First-principles data

In₃Ca₂Ge₂ in Cmmm, no. 65; r²SCAN; unscreened Drude plasma energy 5.47 eV; minimum unscreened plasma energy over polarizations 4.92 eV; lowest bulk plasmon energy 12.30 eV; plasmonic quality factor −ε_1/ε_2 at 633 nm 0.60; solar absorptance of an opaque sample 30 %; VLT (10 nm film) 23 %
Rh₆LaGe₃Sb in P-6m2, no. 187; r²SCAN; unscreened Drude plasma energy 3.26 eV; minimum unscreened plasma energy over polarizations 2.95 eV; lowest bulk plasmon energy 16.81 eV; solar absorptance of an opaque sample 46 %; VLT (10 nm film) 23 %; hyperbolic bandwidth 0.00 eV